rev-vdW-DF2 gives SiH₂ on the Ru(0001) surface covered by one monolayer of H occupying fcc threefold hollows (0.99 intact molecules per nm²) (remark: a bond of the surface opens) a shortest bond from adsorbate Si to surface Ru of 2.37 Å.
rev-vdW-DF2 predicts that Ru/Si-terminated CsCl-structured RuSi(110) with adsorbed cyclo[CH(SiH₂)CHCHCHCH] has a shortest bond from adsorbate Si to surface Ru of 2.40 Å, a shortest bond from adsorbate Si to surface Si of 2.65 Å, a shortest bond from adsorbate H to surface Ru of 1.75 Å, a shortest bond from adsorbate C to surface Ru of 2.27 Å, a longest Si-H bond length within the adsorbate of 1.72 Å and a Si-C bond length within the adsorbate of 1.96 Å.
RPBE predicts that SiH₂ adsorbed at the bare (110) facet of RuAl (1.00 intact molecules per nm²) (remark: at best metastable, as a reacted form is lower in r2SCAN+rVV10) has a shortest bond from adsorbate Si to surface Ru of 2.42 Å.